Computed values

Formula	Symmetry	Functional	Volume [Å³ per atom]
ordered Hf0.5Zr0.25Ti0.25O2	P-42m	MACE-MPA-0 (machine-learned potential)	11.0